Ta5Nb2Ni6(10-11) surface (R-3m), film thickness 8.3 Å by HSE06 hybrid DFT -> calculated band gap 0.0 eV
In2TiO3(100) surface (Pnma), film thickness 6.0 Å by vdW-DF-cx -> calculated band gap 1.8 eV
Cr2ZnC (R-3m), (11-20) surface, 8.4 Å film by r2SCAN meta-GGA -> surface energy 1.7 J/m²
Al7P2As3Sb2 (R3m), neutral P-on-Sb antisite (site 2 of 2), 56-atom cell, from the pure elements by DFT-LDA (remark: doubtful: it includes the strain energy of another functional's geometry) -> defect formation energy -0.9 eV